crystal	space group	case	method	remark	CBM effective mass [m₀]
GaKO2	P6_3/mmc, no. 194	-	PBEsol	-	0.33
Cd4HgZnS6	Cm, no. 8	at 3 GPa	PBE	-	0.11
Sr2HfPbO6	I4/m, no. 87	-	LDA	-	0.40
HfSnS4	P3m1, no. 156	-	rev-vdW-DF2	-	0.56
InGaO3	Cm	-1.5% uniaxial strain along [010]	PBEsol	-	0.18
AlBN2	R3m	-1% biaxial strain in the (0001) plane	PBEsol	-	0.42
PbSeO3	-	ultrathin sheet, -1.5% biaxial strain in its plane	PBEsol	doubtful	1.12
GaAlO3	Cm, no. 8	+1.5% biaxial strain in the (100) plane, other dimensions held	PBEsol	-	0.30
Al2Sc4InGaN8	Cmmm, no. 65	-	PBEsol	-	0.26
Sr3HfTiO7	I4mm, no. 107	+2% biaxial strain in the (110) plane	r²SCAN	-	0.73
Sr2HfZrO6	I4/m, no. 87	-	BLYP	-	0.69
WMoS4	P-6m2, no. 187	-	LDA	-	0.58
α-quartz GeO2	-	-	GLLB-SC	-	0.46
InAlO3	Cm, no. 8	on the lattice of GaAlO3	PBEsol	-	0.30
LiYF4	R-3m, no. 166	-	PBE	-	0.61
Cd2SSe	P3m1	+1% biaxial strain in the (0001) plane	PBE+D4	-	0.08
Mg5Zn2O7	C2/m, no. 12	-	PBE	-	0.31
Ga8Te3Se3S2	Pm, no. 6	+2.25% shear strain between [100] and [010]	PBE+D3	-	0.14
SnS2	I4/m, no. 87	-0.75% uniaxial strain along [001]	LDA	doubtful: the gap is so narrow that the bands may be inverted	0.16
ZnHgI4	P-4m2	-	PBE+D3(BJ)	-	0.23
LuScSi2O7	C2, no. 5	+3.6% biaxial strain in the (100) plane, other dimensions held	r²SCAN	-	2.61
ZrSi2N4	P21/m	-	GFN1-xTB (tight binding)	doubtful	5.23
CsAu3O2	P-3m1, no. 164	-2.25% biaxial strain in the (10-10) plane	TPSS	doubtful	1.80
HfZrCl8	P2	-1.5% biaxial strain in the (001) plane	PBE+D3(BJ)	doubtful	4.83